Computed values

Formula; Space group; Case; Functional; Remark; Result; measured
hafnium zirconium silicide HfZr3Si8; Cm; -; PET-OMAD-S (machine-learned potential); -; "S-wave velocity of the polycrystalline material 4.013 km/s; Debye temperature from elastic wave velocities 521.6 K"; -
Ti-Au-In compound Ti5AuIn4; P4/mmm; (1 0 1) facet, thickness t = 11.7 Å; LDA; -; work function Φ 3.65 eV; -
MnTiF6; Fm-3m; (001) surface, 15.8 Å film; HSE06; -; ionization potential 8.49 eV; -
Cr-Al compound CrAl; P4/nmm; (1 0 1) facet, thickness t = 10.6 Å; HSEsol; doubtful: it includes the strain energy of another functional's geometry; surface energy per unit area 2.72 J m⁻²; -
W-Cu-Al compound WCuAl; P3_112; (0001) facet, thickness t = 4.2 Å; HSE06; -; work function Φ 4.58 eV; -
La-Ni-Sn compound La2Ni2Sn; P4/mbm; neutral Ni vacancy (V_Ni), 30-atom cell, chemical potentials of the pure elements; PBEsol; -; defect formation energy 0.40 eV; -
Ru-Co compound RuCo8; I4/mmm; -; TM; -; "near-Fermi-level density of states (DOS, window half-width ≈ 0.4 eV) 1.163 states/eV per atom; electron spin polarization in an energy window around E_F -41.24 %; maximum atom-resolved spin moment 1.710 μ_B"; -
NbPt3Al2; P4/mmm; -; PBEsol+DMFT; -; "maximum PM-phase persistent d-shell moment 0.102 μ_B; instantaneous d-shell moment (maximum over sites) 1.737 μ_B; quasiparticle mass enhancement 1.054"; -
Fe-Rh-Zn-Pb compound FeRh4ZnPb2; P4/mmm; -; PBEsol; -; magnetic moment 0.49 Bohr magnetons per atom; -
silver iridium fluoride Ag2IrF6; P-31m; -; N12; -; "near-Fermi-level density of states (DOS, window half-width ≈ 0.4 eV) 0.603 states/eV per atom; electron spin polarization in an energy window around E_F -51.44 %; maximum atom-resolved spin moment 0.644 μ_B"; -
Zn7S3Se4; Imm2; -; PBEsol; -; CBM effective mass 0.12 m_e; -
wurtzite-derived Mg2SbN3; -; (1 1 0) facet, thickness t = 10.2 Å; PBEsol; -; computed band-gap energy 1.15 eV; -
BaCoSe2O8; C2/m; -; PET-OMat-S (machine-learned potential); -; Debye temperature from elastic wave velocities 308.2 K; -
Ti-Ta-Ni-Al compound TiTa2NiAl8; Fmmm; -; r²SCAN; -; mean atomic volume 15.3 A^3/atom; -
rubidium cobalt selenide RbCo2Se2; I4/mmm; (1 0 1) facet, thickness t = 11.0 Å; PET-OMat-S (machine-learned potential); -; surface energy per unit area 0.38 J m⁻²; -
Ti4AuC2As; P-6m2; Li at the Au position (Li_Au), 1 of 4 replaced; rMS-RPBEl; doubtful: it includes the strain energy of another functional's geometry; substitution energy 1.03 eV; -
cadmium zinc sulfide Cd4ZnS5; Imm2; (0 1 0) facet, thickness t = 10.2 Å; PBEsol; -; surface energy per unit area 0.44 J m⁻²; -
Sn4AsTe2S; P2/m; neutral S on the Te site (S_Te) (site 1 of 2), supercell of 32 atoms; r²SCAN; -; "avg. 1NN radial relaxation around the defect (+ outward, − inward) -0.153 Å; greatest distance moved by any host atom 0.299 Å"; -
Fe2RhAu; I4/mmm; (100) surface, 7.6 Å film; AM05; -; "near-Fermi-level density of states (DOS, window half-width ≈ 0.2 eV) 1.039 states/eV per atom; electron spin polarization in an energy window around E_F -56.19 %; maximum atom-resolved spin moment 3.091 μ_B"; -
ScRhPt2; P4/mmm; neutral Pt-on-Sc antisite, 32-atom cell, from the pure elements; r²SCAN; -; defect formation energy 3.98 eV; -
hafnium tin selenide Hf2Sn3Se10; C2/m; two-dimensional crystal, 1 ML; HSE06+D3(BJ); doubtful; computed E_g (direct) 1.120 eV; -
rock-salt yttrium antimonide; Fm-3m; (0 0 1) facet, thickness t = 12.2 Å; r²SCAN; -; surface energy per unit area 0.59 J m⁻²; -
FeBiO4; Cmmm; neutral Bi vacancy, 24-atom cell, from the pure elements; r²SCAN; doubtful; defect formation energy 7.00 eV; -
Co-Ni compound CoNi3; R-3m; -; PBEsol+SOC; -; magnetic moment 0.86 Bohr magnetons per atom; CoNi3 (Fm-3m): saturation moment per atom 0.9 μB (extrapolated to 0 K and infinite field, magnetic induction)